Task: estimate the WC result for a neutral In-on-Bi antisite defect (In_Bi) in InBi2Se4I in C2/m, #12 (24-atom host supercell, chemical potentials taken from the elemental phases) (remark: doubtful: it includes the strain energy of another functional's geometry).
Answer: defect formation energy 0.26 eV

Task: estimate the r2SCAN meta-GGA result for an I substitutional on Se (I_Se) in In3Se in R-3m, #166 (1 out of 7).
Answer: average DOS within approximately ±0.4 eV of the Fermi level 0.376 states/eV per atom

Task: estimate the PET-OMat-S (machine-learned potential) result for the (100) face of V2ZrB2 in I4/mmm, #139 (film thickness 10.2 Å).
Answer: surface energy per unit area 2.87 J m⁻²

Task: estimate the HSEsol result for the (100) face of AlTi2 in Pnma, #62 (film thickness 10.2 Å).
Answer: average DOS within approximately ±0.2 eV of the Fermi level 0.549 states/eV per atom